Computed values

PBEsol gives the BaZnP (0 1 0) surface in C2/m (12.5 Å film) an E_vac − E_VBM of 2.98 eV.

MS2 predicts that the PbS₂ (0 1 0) surface in Pnnm (10.5 Å film) has an E_vac − E_VBM of 4.38 eV.

PBEsol gives the PbSe (101̄0) surface in P6₃/mmc (7.3 Å film) an E_vac − E_VBM of 4.76 eV.

BEEF-vdW gives the (110) surface of SrSbO2Cl in P21/m (10.5 Å film) an E_vac − E_VBM of 6.30 eV.

HSE06 gives the (100) surface of Tl2TiO3 in Pnma (6.3 Å film) an E_vac − E_VBM of 5.66 eV.

PBEsol gives the (100) surface of BaAl2S4 in I422 (11.5 Å film) an E_vac − E_VBM of 6.16 eV.

r²SCAN predicts that the SnGeSeTe (0 1 0) surface in Cc (8.4 Å film) has an E_vac − E_VBM of 4.79 eV.

HSEsol predicts that the SrAc₂S₂H₄ (1 0 0) surface in I4/mmm (4.2 Å film) has an E_vac − E_VBM of 4.71 eV.

BEEF-vdW gives the (001) surface of ZnSb2 in P21/c (8.6 Å film) an E_vac − E_VBM of 4.70 eV.

r²SCAN predicts that the MgZn₃S₃Se (112̄0) surface in P3m1 (9.7 Å film) has an E_vac − E_VBM of 6.14 eV.

PBEsol predicts that the (100) surface of Cd2Hg2ZnTe5 in I-4m2 (4.5 Å film) has an E_vac − E_VBM of 5.10 eV.

HSE06 gives the Fr₂RbNbTe₄ (1 0 0) surface in I4̄2m (18.4 Å film) (remark: doubtful: the cells may differ in a second way, such as a distortion that only some of them made, so their differences needn't come from the stated change) an E_vac − E_VBM of 5.19 eV.

HISS predicts that the (100) surface of Cs4RuO4 in I4/m (8.5 Å film) (remark: not the ground state) has an E_vac − E_VBM of 3.16 eV.

TASK predicts that a (100)-oriented film of CdHgS₂ (about 10 Å thick ({110} on the underlying cubic axes), with Te for the outermost S) has an E_vac − E_VBM of 4.91 eV.

HSE06 gives the InB₄Sb₅ (1 0 0) surface in Imm2 (7.5 Å film) (remark: doubtful: this k-mesh is coarse for a metal) an E_vac − E_VBM of 5.19 eV.

LDA predicts that an isolated sheet of IrSnS₄ in P2/m (2 layers) has an E_vac − E_VBM of 5.80 eV.

r2SCAN+D3(BJ)-ATM predicts that the TlSe-type InGaSe₂ (1 0 0) surface in I4/mcm (4.0 Å film) has an E_vac − E_VBM of 5.55 eV.

LDA gives the (100) surface of AgGaO2 in Pna21 (10.9 Å film) an E_vac − E_VBM of 5.88 eV.

N12-SX gives the (110) surface of InAlAsSb in Pmn21 (15.0 Å film) an E_vac − E_VBM of 5.11 eV.

r²SCAN gives the Ba₄BiI₅ (1 0 0) surface in Immm (5.2 Å film) an E_vac − E_VBM of 3.82 eV.

vdW-DF3-opt1 predicts that the BaZnOS (1 0 0) surface in Pca2₁ (6.2 Å film) has an E_vac − E_VBM of 4.37 eV.

HSE06 gives the Na₂LiCoH₆ (112̄0) surface in P3̄m1 (10.0 Å film) an E_vac − E_VBM of 5.99 eV.

PBEsol gives the KLiCu₂Br₄ (0 0 1) surface in I222 (4.2 Å film) an E_vac − E_VBM of 5.52 eV.

HSE06 predicts that the Li₃As (0001) surface in P6₃/mmc (11.7 Å film) has an E_vac − E_VBM of 3.30 eV.